Computed values

Compound	Symmetry	System	Functional	Remark	Result
trigonal Ga12Al6O2N13As3	No. 157	pair in the middle configuration	r²SCAN	doubtful: the cells may differ in a second way, such as a distortion that only some of them made, so their differences needn't come from the stated change	interaction energy of the pair (negative for attraction) -1.895 eV
hexagonal Ti5Sn3	No. 193	-	r2SCAN+SOC	-	density of states within about 0.4 eV of the Fermi level 0.830 states/eV per atom
Ti3Nb2Ge3	P63/mcm	neutral Ge vacancy, 32-atom cell	HSEsol	-	density of states within about 0.4 eV of the Fermi level 0.513 states/eV per atom
monoclinic Cs3Au2I	No. 15	-	HSE	-	theoretical band gap 3.4 eV
Au5Cu3	Cmmm	neutral Cu vacancy (next to 10 Au and 2 Cu), 32-atom cell	HSE	-	density of states within about 0.4 eV of the Fermi level 0.229 states/eV per atom
tetragonal Ca3Y	No. 129	(110) facet, film thickness 8.0 Å	HISS	-	density of states within about 0.2 eV of the Fermi level 0.817 states/eV per atom
orthorhombic Y3MoC3	No. 63	-	r2SCAN+SOC	-	density of states within about 0.4 eV of the Fermi level 0.408 states/eV per atom
orthorhombic Ba5P4	No. 64	(001) facet, film thickness 8.3 Å	HSE	-	mean distance to the nearest neighbour 2.939 Å; distance between the film's outermost nuclei 6.612 Å; shortest distance between two atoms 2.258 Å